First-principles data

With TASK, we obtain for a complex of one oxygen vacancy and 2 hydrogen atoms near the interface of orthorhombic-phase HfO2(100) on amorphous SiO2 (offset 0.3 Å from interface no. 1 toward the interior of the orthorhombic HfO2) (remark: one site in one model; a metastable level in HSE06; the same calculation in HSE06 missed its lab check) an ε(+2/+1) above the valence band of orthorhombic-phase HfO2 of 4.98 eV and an ε(+1/0) above the valence band of orthorhombic-phase HfO2 of 2.16 eV.